A Zn atom (with a share of the trapped electrons; neighbours O at 1.99, 1.99 and 2.17 Å; nearest metal Ga at 2.43 Å; 4.09 Å from the defect) at interstitial H (charge -1; as a hydroxyl; nearest metals In at 2.5 Å, Ga at 2.6 Å, Ga at 2.7 Å, In at 2.8 Å and Ga at 2.9 Å) in amorphous InGaZnO4 was studied in r²SCAN ΔSCF (remark: not checked against measurements; a learned potential made the glass; metals trap two of the electrons, and in HSE06 such forms are almost never as stable as charge +1; without the cell's charged background, about 0.2 eV higher per unit of positive charge), where its Zn 2p chemical shift in binding energy, referenced to the average of all Zn sites in the defect-free film equals 0.11 eV.